Calculated properties

amorphous 1:4:1 indium-gallium-zinc oxide, O atom (neighbours Ga at 1.80 Å (which has 4 O), In at 2.03 Å (5 O)), non-defective cell, melt-quench realization 2, spectrum broadened by 1 eV, photon energies calibrated using the experimental ZnO peak by r2SCAN with half a core hole (remark: such values missed their lab check; a learned potential made the glass) -> onset of the O K-edge absorption (where the cross-section reaches 0.25 Mb) 531.32 eV, centroid of the O K-edge absorption (over 528 to 548 eV) 538.54 eV, peak energy of the O K-edge absorption (1st of 3 peaks) 533.9 eV, peak energy of the O K-edge absorption (2nd of 3 peaks) 536.2 eV, peak energy of the O K-edge absorption (3rd of 3 peaks) 538.8 eV
low-density amorphous InGaZnO₄ (5.53 g/cm³), O atom (neighbours Ga at 1.84 Å (which has 4 O), Zn at 1.98 Å (4 O), Zn at 1.99 Å (4 O), In at 2.28 Å (6 O)), non-defective cell, melt-quench realization 8, spectrum broadened by 1 eV, photon energies calibrated using the experimental ZnO peak by LAK with a full core hole on r2SCAN geometries (remark: such values missed their lab check; a learned potential made the glass) -> onset of the O K-edge absorption (where the cross-section reaches 0.25 Mb) 532.29 eV, centroid of the O K-edge absorption (over 528 to 548 eV) 538.53 eV, peak energy of the O K-edge absorption (1st of 3 peaks) 534.4 eV, peak energy of the O K-edge absorption (2nd of 3 peaks) 538.4 eV, peak energy of the O K-edge absorption (3rd of 3 peaks) 543.8 eV
amorphous form of Ga₂O₃, O atom (neighbours Ga at 1.85 Å (which has 4 O), Ga at 1.87 Å (4 O), Ga at 1.95 Å (5 O); 3.12 Å from the defect) at an O vacancy (charge 0; the missing O was bonded to 3 Ga; nearest metals Ga at 1.6 Å, Ga at 1.7 Å, Ga at 1.8 Å, Ga at 3.2 Å and Ga at 3.4 Å), 1 eV broadening applied, energy calibrant: measured ZnO peak by r2SCAN with a full core hole (remark: such values missed their lab check; a learned potential made the glass) -> onset of the O K-edge absorption (where the cross-section reaches 0.25 Mb) 532.66 eV, centroid of the O K-edge absorption (over 528 to 548 eV) 539.13 eV, peak energy of the O K-edge absorption (1st of 4 peaks) 534.3 eV, peak energy of the O K-edge absorption (2nd of 4 peaks) 536.6 eV, peak energy of the O K-edge absorption (3rd of 4 peaks) 540.1 eV, peak energy of the O K-edge absorption (4th of 4 peaks) 546.3 eV
amorphous 2:3:1 indium-gallium-zinc oxide, O atom (neighbours Ga at 1.98 Å (which has 5 O), Zn at 2.04 Å (4 O), In at 2.09 Å (5 O), In at 2.21 Å (6 O)), non-defective cell, melt-quench realization 8, spectrum broadened by 1 eV, photon energies calibrated using the experimental ZnO peak by LAK with a full core hole on r2SCAN geometries (remark: such values missed their lab check; a learned potential made the glass) -> onset of the O K-edge absorption (where the cross-section reaches 0.25 Mb) 531.61 eV, centroid of the O K-edge absorption (over 528 to 548 eV) 538.98 eV, peak energy of the O K-edge absorption (1st of 3 peaks) 534.4 eV, peak energy of the O K-edge absorption (2nd of 3 peaks) 539.0 eV, peak energy of the O K-edge absorption (3rd of 3 peaks) 546.2 eV
amorphous GaZnO_x (Ga/Zn = 1/1), O atom (of a hydroxyl; neighbours Ga at 1.88 Å (which has 5 O), Zn at 2.02 Å (4 O); H at 0.994 Å; 0.99 Å from the defect) at interstitial H (charge +1; as a hydroxyl; nearest metals Zn at 2.2 Å, Ga at 2.3 Å, Zn at 2.4 Å, Zn at 2.6 Å and Ga at 2.6 Å), 1 eV broadening applied, energy calibrant: measured ZnO peak by LAK with a full core hole on r2SCAN geometries (remark: such values missed their lab check; a learned potential made the glass) -> onset of the O K-edge absorption (where the cross-section reaches 0.25 Mb) 533.91 eV, centroid of the O K-edge absorption (over 528 to 548 eV) 539.46 eV, peak energy of the O K-edge absorption (the only peak) 538.7 eV